Relaxed structures from a DFT study of Ni on Si's site at the Si core of the 90° Shockley partial in SiC (F-43m)

They can include metastable forms and reference structures, such as a clean host or a free molecule. Learned potentials proposed many of the starting structures, and made any amorphous part.

The defect in the dipole's cell (C288NiSi287, charge +3, net moment 1 μB), relaxed in r2SCAN:
576
Lattice="15.0888 -15.1411 0.0158 16.9147 15.1411 -0.0209 0 0 12.3218" pbc="T T T"
C 12.057 -10.414 0.01
Si 13.836 -9.777 0.009
Si 19.153 -9.744 0.008
C 8.442 -7.885 0.015
C 13.823 -7.881 0.007
C 19.143 -7.876 0.009
Si 15.607 -7.253 0.007
Si 20.91 -7.254 0.011
Si 10.237 -7.244 0.008
C 15.641 -5.362 0.006
C 20.929 -5.384 0.011
Si 22.701 -4.782 0.025
Si 6.613 -4.701 0.005
Si 12.083 -4.718 0.006
Si 17.43 -4.735 0.005
C 22.752 -2.9 0.024
C 27.85 -2.914 0.005
C 12.169 -2.816 0.008
C 17.53 -2.846 0.001
Si 14.017 -2.202 0.006
C 2.649 -0.313 0.002
C 14.24 -0.312 0.011
Si 16.072 0.326 -0.004
Si 6.132 0.395 0.004
C 16.26 2.211 0
C 27.273 2.158 0.003
Si 18.074 2.843 -0.005
Si 29.046 2.83 -0.009
Si 12.811 2.897 -0.002
C 18.148 4.733 0
C 23.548 4.679 0.027
C 12.851 4.756 0.005
Si 25.351 5.324 0.003
Si 9.35 5.397 -0.004
Si 14.626 5.377 0.002
Si 19.949 5.352 0.003
C 9.343 7.244 0.002
C 14.633 7.253 0.005
C 19.969 7.254 0
Si 11.107 7.86 0.021
Si 16.401 7.887 -0.002
Si 21.759 7.882 0.004
C 11.084 9.718 0.048
C 16.367 9.775 -0.007
C 21.742 9.796 -0.008
Si 12.83 10.359 0.005
Si 18.13 10.405 -0.011
Si 10.871 0.505 0.056
Si 23.543 2.752 0.063
Si 24.524 -2.321 0.17
C 25.058 -0.498 0.605
C 26.594 -0.492 1.313
Ni 8.759 0.386 1.316
C 13.062 -12.934 1.542
Si 14.819 -12.293 1.545
C 14.744 -10.405 1.547
C 20.046 -10.38 1.543
Si 16.506 -9.767 1.547
C 11.128 -7.885 1.549
C 16.493 -7.884 1.546
C 21.783 -7.892 1.549
Si 12.928 -7.255 1.549
Si 18.262 -7.25 1.547
C 18.292 -5.371 1.545
C 7.547 -5.303 1.545
C 12.96 -5.349 1.549
Si 20.067 -4.752 1.548
Si 9.354 -4.667 1.526
Si 14.769 -4.732 1.547
C 20.146 -2.87 1.54
C 3.834 -2.82 1.545
C 14.866 -2.836 1.547
C 9.383 -2.703 1.497
Si 5.614 -2.182 1.549
Si 11.291 -2.17 1.533
Si 16.689 -2.207 1.539
C 22.166 -0.382 1.487
C 5.359 -0.285 1.547
C 16.913 -0.32 1.524
Si 13.433 0.349 1.55
Si 18.751 0.31 1.497
Si 30.181 0.314 1.504
Si 3.465 0.35 1.531
C 3.284 2.229 1.53
C 13.613 2.225 1.542
C 18.95 2.197 1.527
C 8.468 2.302 1.507
Si 26.27 2.724 1.549
Si 20.791 2.801 1.532
Si 5.002 2.904 1.509
Si 10.197 2.938 1.543
Si 15.415 2.854 1.54
C 15.485 4.736 1.542
C 20.843 4.707 1.541
C 26.245 4.664 1.537
C 10.217 4.788 1.543
Si 6.709 5.396 1.526
Si 11.99 5.386 1.549
Si 17.272 5.367 1.54
C 22.666 7.248 1.547
C 17.289 7.258 1.539
Si 13.75 7.877 1.548
Si 19.071 7.885 1.538
C 13.717 9.751 1.547
C 19.044 9.785 1.532
Si 15.466 10.396 1.534
Si 20.822 10.416 1.531
C 15.38 12.283 1.52
Si 17.117 12.928 1.516
C 16.911 14.822 1.506
Si 11.13 -9.807 1.551
Si 23.55 -7.288 1.554
Si 7.543 -7.245 1.556
C 23.543 -5.445 1.561
Si 25.294 -4.833 1.626
Si 21.922 -2.271 1.553
Si 26.967 -2.327 1.553
C 11.57 -0.283 1.568
Si 22.652 5.321 1.565
C 11.988 7.243 1.558
C 25.264 -2.992 1.715
C 24.383 2.106 1.655
Si 23.917 0.232 1.867
C 29.29 -0.335 3.005
Si 21.334 0.268 3.017
Si 27.405 0.266 2.959
C 15.73 -12.925 3.083
Si 17.469 -12.277 3.085
C 12.053 -10.422 3.087
C 17.403 -10.402 3.086
Si 13.834 -9.781 3.086
Si 19.152 -9.758 3.085
C 8.441 -7.888 3.095
C 13.823 -7.886 3.086
C 19.136 -7.892 3.086
Si 15.607 -7.255 3.086
Si 20.898 -7.271 3.086
Si 10.233 -7.238 3.086
C 15.642 -5.365 3.085
C 20.904 -5.418 3.087
C 10.25 -5.299 3.079
Si 22.67 -4.842 3.093
Si 6.642 -4.674 3.09
Si 12.075 -4.707 3.087
Si 17.43 -4.736 3.084
C 22.675 -3.019 3.089
C 27.853 -2.9 3.1
C 12.143 -2.798 3.091
C 17.527 -2.849 3.08
C 6.629 -2.706 3.084
Si 2.877 -2.209 3.079
Si 14.007 -2.198 3.086
Si 19.321 -2.224 3.077
Si 8.514 -2.116 3.071
C 2.657 -0.309 3.069
C 14.232 -0.308 3.089
C 19.534 -0.337 3.055
C 8.847 -0.216 3.135
Si 0.831 0.327 3.061
Si 16.078 0.327 3.073
Si 10.761 0.421 3.091
Si 5.909 0.488 3.085
C 16.267 2.211 3.074
C 21.653 2.155 3.094
C 27.249 2.163 3.061
C 5.873 2.298 3.077
C 11.004 2.271 3.088
Si 18.08 2.84 3.071
Si 29.036 2.819 3.056
Si 7.62 2.918 3.051
Si 12.791 2.875 3.088
C 12.844 4.745 3.089
C 18.152 4.733 3.077
C 23.544 4.678 3.127
C 7.591 4.774 3.066
Si 25.351 5.32 3.085
Si 9.348 5.407 3.08
Si 14.622 5.372 3.084
Si 19.953 5.352 3.08
C 14.63 7.249 3.086
C 9.339 7.252 3.086
C 19.974 7.259 3.078
Si 11.111 7.855 3.104
Si 16.399 7.885 3.08
Si 21.767 7.89 3.083
C 11.093 9.703 3.13
C 16.365 9.773 3.074
C 21.759 9.817 3.072
Si 12.83 10.363 3.093
Si 18.128 10.404 3.07
C 18.039 12.298 3.058
Si 14.47 12.918 3.052
Si 23.532 2.753 3.184
Si 24.356 -2.345 3.267
C 23.84 -0.512 3.731
C 22.299 -0.502 4.403
C 26.738 -0.379 4.544
C 13.047 -12.937 4.617
Si 14.812 -12.297 4.621
C 14.739 -10.409 4.626
C 20.043 -10.375 4.629
Si 11.149 -9.784 4.628
Si 16.503 -9.77 4.626
C 11.139 -7.873 4.624
C 16.49 -7.887 4.626
C 21.783 -7.88 4.626
Si 18.259 -7.253 4.625
Si 23.55 -7.273 4.641
Si 7.541 -7.249 4.636
Si 12.933 -7.25 4.625
C 18.286 -5.377 4.625
C 23.546 -5.425 4.646
C 7.545 -5.311 4.632
C 12.965 -5.348 4.621
Si 20.06 -4.765 4.625
Si 9.355 -4.678 4.631
Si 14.771 -4.73 4.623
C 20.132 -2.893 4.621
C 3.824 -2.827 4.618
C 14.87 -2.837 4.62
C 9.377 -2.726 4.641
Si 21.905 -2.328 4.611
Si 26.963 -2.269 4.63
Si 5.595 -2.188 4.616
Si 11.277 -2.155 4.646
Si 16.689 -2.206 4.618
C 5.303 -0.285 4.618
C 16.906 -0.319 4.612
Si 18.727 0.315 4.598
Si 30.158 0.312 4.563
Si 3.448 0.354 4.61
Si 13.415 0.352 4.634
C 3.277 2.232 4.612
C 13.628 2.228 4.623
C 18.937 2.203 4.614
C 8.454 2.35 4.639
Si 20.771 2.815 4.619
Si 26.341 2.804 4.634
Si 4.994 2.909 4.633
Si 15.422 2.853 4.618
Si 10.224 2.962 4.631
C 15.49 4.738 4.622
C 20.835 4.716 4.625
C 26.28 4.709 4.62
C 10.22 4.799 4.623
Si 22.645 5.331 4.647
Si 6.703 5.409 4.607
Si 11.996 5.394 4.633
Si 17.276 5.366 4.619
C 11.991 7.249 4.642
C 17.29 7.257 4.619
C 22.662 7.252 4.628
Si 13.754 7.878 4.628
Si 19.071 7.882 4.618
C 13.721 9.748 4.627
C 19.042 9.781 4.61
Si 15.467 10.4 4.613
Si 20.817 10.41 4.611
C 15.379 12.29 4.598
Si 17.117 12.931 4.595
C 16.906 14.825 4.572
Si 25.303 -4.819 4.684
C 25.28 -2.97 4.739
C 11.53 -0.258 4.655
Si 8.443 0.551 4.676
C 24.558 2.141 4.739
Si 24.989 0.259 4.951
Si 21.506 0.259 6.046
Si 8.318 -2.175 6.142
C 7.778 -0.306 6.127
C 19.617 -0.339 6.1
C 29.372 -0.337 6.12
Si 0.824 0.327 6.144
Si 16.076 0.327 6.148
Si 27.571 0.265 6.077
C 21.684 2.156 6.136
C 18.043 12.302 6.14
Si 14.477 12.911 6.139
C 15.722 -12.925 6.162
Si 17.461 -12.277 6.167
C 12.057 -10.414 6.169
C 17.402 -10.397 6.166
Si 13.837 -9.777 6.169
Si 19.149 -9.74 6.164
C 8.442 -7.887 6.176
C 13.823 -7.881 6.167
C 19.142 -7.873 6.165
Si 15.607 -7.252 6.167
Si 10.239 -7.249 6.165
Si 20.908 -7.247 6.167
C 15.641 -5.361 6.165
C 20.928 -5.379 6.169
C 10.266 -5.328 6.155
Si 22.701 -4.78 6.185
Si 6.598 -4.719 6.171
Si 12.085 -4.718 6.161
Si 17.431 -4.733 6.164
C 22.752 -2.898 6.184
C 27.851 -2.911 6.166
C 6.526 -2.815 6.166
C 12.176 -2.816 6.156
C 17.53 -2.844 6.16
Si 2.885 -2.208 6.163
Si 14.022 -2.198 6.159
Si 19.332 -2.221 6.152
C 2.667 -0.31 6.157
C 14.258 -0.31 6.155
Si 6.041 0.382 6.189
C 16.268 2.212 6.158
C 27.273 2.158 6.163
C 5.884 2.262 6.158
C 11.079 2.367 6.168
Si 18.077 2.843 6.154
Si 23.543 2.752 6.224
Si 29.047 2.83 6.151
Si 12.837 2.917 6.167
Si 7.583 2.983 6.16
C 18.15 4.733 6.161
C 23.547 4.678 6.188
C 7.58 4.815 6.151
C 12.87 4.776 6.17
Si 25.351 5.322 6.164
Si 9.349 5.417 6.162
Si 14.637 5.388 6.165
Si 19.949 5.35 6.164
C 9.342 7.258 6.165
C 14.639 7.262 6.167
C 19.966 7.25 6.161
Si 11.11 7.868 6.184
Si 16.405 7.892 6.16
Si 21.754 7.876 6.166
C 11.085 9.724 6.209
C 16.369 9.779 6.155
C 21.732 9.783 6.155
Si 12.832 10.363 6.166
Si 18.131 10.407 6.151
Si 24.524 -2.319 6.33
Si 10.909 0.531 6.261
C 25.059 -0.497 6.765
Si 8.789 0.542 7.397
C 26.595 -0.49 7.474
C 9.404 -2.741 7.634
C 22.164 -0.382 7.648
C 13.062 -12.934 7.703
Si 14.819 -12.293 7.707
C 14.744 -10.405 7.707
C 20.036 -10.364 7.699
Si 11.131 -9.808 7.711
Si 16.506 -9.767 7.708
C 11.13 -7.887 7.708
C 16.493 -7.883 7.707
C 21.777 -7.87 7.708
Si 12.928 -7.255 7.708
Si 23.548 -7.277 7.717
Si 7.544 -7.247 7.718
Si 18.262 -7.249 7.707
C 18.291 -5.369 7.706
C 23.544 -5.437 7.723
C 7.55 -5.307 7.706
C 12.962 -5.349 7.707
Si 20.067 -4.751 7.709
Si 9.365 -4.682 7.678
Si 14.769 -4.73 7.706
C 20.145 -2.869 7.701
C 3.828 -2.821 7.711
C 14.867 -2.834 7.705
Si 21.922 -2.27 7.714
Si 26.968 -2.325 7.714
Si 5.602 -2.17 7.721
Si 11.323 -2.163 7.685
Si 16.69 -2.205 7.699
C 5.313 -0.271 7.749
C 11.702 -0.291 7.731
C 16.915 -0.318 7.684
Si 13.481 0.341 7.71
Si 18.751 0.311 7.658
Si 30.184 0.315 7.664
Si 3.461 0.351 7.712
C 3.267 2.231 7.691
C 13.641 2.225 7.704
C 18.952 2.198 7.689
C 8.458 2.343 7.658
Si 26.27 2.724 7.71
Si 20.792 2.801 7.693
Si 4.977 2.919 7.676
Si 15.428 2.856 7.702
Si 10.214 2.978 7.696
C 15.494 4.739 7.704
C 20.843 4.707 7.702
C 26.245 4.664 7.698
C 10.223 4.813 7.707
Si 22.653 5.32 7.727
Si 6.694 5.428 7.685
Si 11.998 5.399 7.709
Si 17.277 5.37 7.701
C 22.666 7.247 7.708
C 11.992 7.254 7.72
C 17.291 7.26 7.701
Si 13.754 7.883 7.708
Si 19.072 7.886 7.699
C 13.719 9.756 7.709
C 19.043 9.785 7.694
Si 15.468 10.399 7.696
Si 20.82 10.417 7.693
C 15.381 12.286 7.681
Si 17.119 12.93 7.679
C 16.917 14.824 7.666
Si 25.294 -4.828 7.788
C 24.383 2.106 7.816
C 25.265 -2.989 7.876
Si 23.917 0.232 8.028
C 9.059 -0.27 9.066
Si 27.405 0.266 9.119
C 15.725 -12.925 9.247
C 12.054 -10.421 9.249
C 17.401 -10.4 9.249
Si 13.834 -9.781 9.247
Si 19.149 -9.752 9.248
C 13.823 -7.884 9.248
C 19.135 -7.887 9.249
Si 15.607 -7.254 9.247
Si 10.236 -7.241 9.247
C 15.641 -5.364 9.246
C 10.256 -5.308 9.237
Si 6.652 -4.661 9.249
Si 12.079 -4.711 9.247
Si 17.43 -4.735 9.246
C 17.526 -2.847 9.242
C 6.65 -2.678 9.242
Si 2.874 -2.205 9.244
Si 14.017 -2.196 9.248
Si 19.321 -2.224 9.239
Si 8.579 -2.128 9.198
C 2.646 -0.307 9.243
C 19.532 -0.336 9.217
C 29.291 -0.334 9.165
Si 0.829 0.327 9.228
Si 16.092 0.327 9.242
Si 21.334 0.268 9.179
Si 10.867 0.375 9.243
C 16.275 2.212 9.24
C 27.249 2.164 9.223
C 5.841 2.342 9.225
C 11.014 2.251 9.226
Si 18.084 2.841 9.234
Si 29.036 2.82 9.218
Si 12.798 2.871 9.237
Si 7.584 2.981 9.187
C 12.846 4.743 9.246
C 18.155 4.734 9.239
C 7.58 4.816 9.216
Si 25.351 5.32 9.246
Si 9.345 5.421 9.24
Si 14.624 5.372 9.243
Si 19.956 5.354 9.242
C 14.631 7.249 9.246
C 9.34 7.263 9.248
C 19.977 7.262 9.239
Si 16.4 7.885 9.241
Si 21.771 7.894 9.244
C 16.365 9.773 9.236
C 21.765 9.824 9.233
Si 18.128 10.404 9.232
C 18.037 12.297 9.222
Si 14.471 12.919 9.213
Si 17.464 -12.277 9.251
C 8.442 -7.889 9.256
Si 20.896 -7.266 9.251
C 20.904 -5.414 9.251
Si 22.67 -4.839 9.256
C 22.674 -3.017 9.251
C 27.854 -2.899 9.261
C 12.156 -2.803 9.251
C 14.263 -0.308 9.264
Si 5.952 0.511 9.3
C 21.653 2.155 9.256
Si 23.532 2.753 9.345
C 23.545 4.678 9.288
Si 11.112 7.86 9.265
C 11.094 9.707 9.291
Si 12.831 10.365 9.255
Si 24.356 -2.344 9.429
C 23.84 -0.512 9.893
Si 8.212 0.551 10.449
C 22.299 -0.502 10.565
C 26.738 -0.379 10.704
Si 30.156 0.311 10.726
C 8.433 2.343 10.713
C 16.9 14.824 10.736
C 13.046 -12.937 10.78
Si 14.811 -12.296 10.785
C 14.739 -10.408 10.789
C 20.04 -10.367 10.795
Si 11.149 -9.783 10.791
Si 16.504 -9.77 10.789
C 11.139 -7.871 10.788
C 16.49 -7.886 10.789
C 21.783 -7.881 10.794
Si 18.259 -7.253 10.789
Si 23.55 -7.274 10.805
Si 7.543 -7.245 10.796
Si 12.933 -7.249 10.787
C 18.286 -5.377 10.788
C 23.546 -5.425 10.809
C 7.552 -5.304 10.79
C 12.965 -5.347 10.786
Si 20.06 -4.765 10.789
Si 25.303 -4.82 10.846
Si 9.364 -4.679 10.787
Si 14.771 -4.73 10.787
C 20.131 -2.893 10.784
C 3.83 -2.824 10.778
C 14.87 -2.837 10.787
C 9.406 -2.739 10.784
Si 21.904 -2.327 10.773
Si 26.962 -2.269 10.791
Si 5.602 -2.163 10.775
Si 11.29 -2.173 10.805
Si 16.69 -2.206 10.784
C 5.262 -0.277 10.819
C 11.539 -0.275 10.837
C 16.91 -0.319 10.784
Si 3.448 0.35 10.786
Si 18.729 0.315 10.765
Si 13.435 0.351 10.801
C 3.273 2.232 10.777
C 13.622 2.225 10.783
C 18.938 2.203 10.779
Si 20.772 2.817 10.781
Si 26.341 2.804 10.796
Si 4.988 2.917 10.788
Si 10.194 2.932 10.752
Si 15.421 2.853 10.779
C 15.488 4.736 10.783
C 20.836 4.718 10.787
C 26.281 4.709 10.781
C 10.215 4.778 10.774
Si 22.646 5.333 10.809
Si 6.704 5.407 10.772
Si 11.987 5.383 10.786
Si 17.275 5.367 10.78
C 11.988 7.241 10.801
C 17.29 7.257 10.78
C 22.664 7.256 10.789
Si 13.751 7.873 10.787
Si 19.072 7.884 10.779
C 13.72 9.745 10.788
C 19.045 9.783 10.771
Si 15.466 10.398 10.774
Si 20.822 10.416 10.77
C 15.377 12.288 10.76
Si 17.114 12.93 10.757
C 25.28 -2.971 10.9
C 24.559 2.141 10.9
Si 24.989 0.259 11.112
C 7.961 -0.244 12.071
Si 21.508 0.259 12.208
Si 27.57 0.264 12.239
C 15.724 -12.926 12.326
Si 17.465 -12.277 12.328
C 17.403 -10.398 12.33
C 10.262 -5.319 12.323
C 6.558 -2.78 12.319
Si 2.885 -2.208 12.321
Si 19.332 -2.222 12.315
Si 8.365 -2.138 12.267
C 19.62 -0.34 12.263
C 29.369 -0.338 12.282
Si 0.816 0.326 12.308
C 21.685 2.156 12.298
C 5.893 2.259 12.306
C 11.026 2.32 12.312
Si 7.608 2.92 12.292
C 7.592 4.778 12.31
C 18.042 12.3 12.3
Si 14.475 12.909 12.301
